First-principles data

crystal; space group; theory; remark; result
Ba4 O3; R3̄m, rhombohedral; r2SCAN+rVV10; elastically unstable; "C11 79.3 GPa; C12 32.2 GPa; C13 24.6 GPa; C33 73.6 GPa; C44 -0.5 GPa; C14 -0.3 GPa"
Ag4 Al2 Zn5; P2/m, monoclinic; r2SCAN meta-GGA; -; "reflectance at a wavelength of 450 nm 76 %; reflectance at a wavelength of 550 nm 74 %; reflectance at a wavelength of 633 nm 73 %; reflectance at a wavelength of 650 nm 73 %"
Ag1 Al5 Zn4; C2/m, monoclinic; r2SCAN meta-GGA; -; ρλ along the worst axis 8.20 ×10⁻¹⁶ Ω m²
Ge3 S14 Y6; P3, trigonal; r2SCAN meta-GGA; -; "Y 4d electron count per atom (filled states) 1.7; Ge 4s electron count per atom (filled states) 1.4; centroid of the occupied Ge 4s PDOS (E_VBM = 0) -8.94 eV; Ge 4p electron count per atom (filled states) 2.1; S 3p electron count per atom (filled states) 4.7; centroid of the occupied S 3p PDOS (E_VBM = 0) -3.14 eV"
CaNiSiO₄·H₂O; Cc, monoclinic; r2SCAN+U; -; "n-type DOS effective mass 16 m₀; effective density of states at the conduction band edge at 300 K 1.5e+21 cm^-3; energy of the next same-spin conduction band above the lowest conduction band 0.00 eV; absolute energy difference between the majority- and minority-spin conduction band edges 0.63 eV; effective mass (holes) 7.2 m₀; density-of-states mass m_d* for holes 7.6 m₀"
Ca6 Ga1 Sb2; P6̄2m, hexagonal; r2SCAN+rVV10; -; "C11 60.7 GPa; C12 36.1 GPa; C13 20.5 GPa; C33 66.4 GPa; C44 31.8 GPa"
Zr₂SnC MAX phase; -; r2SCAN meta-GGA; -; "absorptive part of the interband relative permittivity at 3 eV 14; absorptive part of the interband relative permittivity at 5 eV 10"
Ag1 Na1 Np1 Se3; Cmcm, orthorhombic; r2SCAN+rVV10; -; "Ag–Se nearest-neighbor distance 2.56 Å; Np–Se nearest-neighbor distance 2.85 Å; Na–Se nearest-neighbor distance 3.05 Å"
Mg4 Mn1 Se5; I4̄, tetragonal; r2SCAN+rVV10; -; "hole eff. mass (ab plane) 2.1 m₀; c-axis hole effective mass 3.7 m₀"
Ge1 Lu1 S3 Tl1; P2₁/m, monoclinic; HSE06 hybrid DFT; -; theoretical energy band gap 1.58 eV
NiRuAl2; P4/mmm; r2SCAN meta-GGA; -; "volume-normalized absorption cross section of a small nanosphere in water (400–700 nm) 18 μm²/μm³; volume-normalized absorption cross section of a small nanosphere in water (700–1350 nm) 5.9 μm²/μm³"
FeCmTeO6; P-31c; r2SCAN+U; -; "magnetic moment on the iron atom -4.01 μB; Cm magnetic moment 6.45 μB; magnetic moment on the oxygen atom -0.10 μB"
InHf3F15; R-3c; r2SCAN meta-GGA; -; "ratio of bulk to shear moduli (K/G) 1.94; longitudinal speed of sound 5.16 km/s; transverse wave speed c_T 2.85 km/s; average speed of sound 3.17 km/s; Θ_D 410 K; amorphous limit of the lattice thermal conductivity 1.1 W/(m K)"
Ta1 Te4 Zr1; C2/m, monoclinic; r2SCAN+rVV10; -; "modulus of rigidity (G) 22.8 GPa; E-modulus 55.0 GPa; negative ratio of transverse to axial strain 0.21; theoretical density 7.49 g/cm³; incompressibility K 28.5 GPa; universal anisotropy index A^U 1.4"
Ag4 Bi1 Sn3 Sr2; P4̄m2, tetragonal; r2SCAN meta-GGA; -; density of states at the Fermi energy including spin-orbit interaction 0.39 per eV per atom
Cu1 Hf1 Pt1 Ru1; Pmmm, orthorhombic; r2SCAN meta-GGA; -; "density of states at the Fermi energy including spin-orbit interaction 0.77 per eV per atom; cohesive energy including spin-orbit coupling 5.89 eV per atom"